Q: What does PBEsol give for BaScCuTe3 (Cmcm) (remark: doubtful: the gap is so narrow that the bands may be crossed or inverted)?
A: The computed minimum direct band gap is 0.410 eV.

Q: What does rMS-RPBEl give for NiAu2Zn (P4/mmm)?
A: The ΔHf is -0.2 eV atom⁻¹.

Task: estimate the SevenNet-0 (machine-learned potential) result for BaPb3O4 (I4mm) (+1.5% uniaxial strain along [100], other dimensions held).
Answer: strain energy Es 1.485 meV per atom and uniaxial stress (tension positive) 1.481 GPa

Q: What does PBEsol give for Ca2AuMg (P4/mmm)?
A: The stiffness matrix element C13 is 33.50 GPa, the stiffness matrix element C33 is 53.74 GPa, the stiffness matrix element C44 is 29.59 GPa, the isotropically averaged Drude plasma energy is 5.261 eV, the unscreened plasma energy in the basal plane is 5.354 eV and the Drude ħω_p (c-axis component) is 5.070 eV.

Q: What does r2SCAN-L give for TaNbV (Imma)?
A: The D(E) averaged from about 0.4 eV below to about 0.4 eV above EF is 1.129 states/eV per atom and the E_mix (ref. TaV2 and TaNb2, both Fd-3m) is 27.29 meV per atom.

Task: estimate the revTPSS result for MoAl (Pmma).
Answer: D(E) averaged from about 0.2 eV below to about 0.2 eV above EF 0.568 states/eV per atom and mean carrier speed at the Fermi energy 5.379 10⁵ m/s

Q: What does PBEsol give for In8N5P3 (P3m1)?
A: The volume is 19 A^3/atom.

Task: estimate the r2SCAN result for Fr2Ag5AuS4 (C2/m).
Answer: static k value 7

Task: estimate the HSE06 result for Nb2Co2GaSb (I-42d).
Answer: volume 16 A^3/atom

Q: What does r2SCAN give for In3BN2P2 (Pm) (on the lattice of Ga3BN2P2)?
A: The D(E) averaged from about 0.2 eV below to about 0.2 eV above EF is 0.045 states/eV per atom.

Q: What does r2SCAN give for NaGaO2 (I-42d) (-3% biaxial strain in the (100) plane, other dimensions held)?
A: The static k value is 7.

Task: estimate the PET-OMat-S+D3(BJ) (machine-learned potential) result for HfSSe (P3m1) (at 2 GPa).
Answer: volume 22 A^3/atom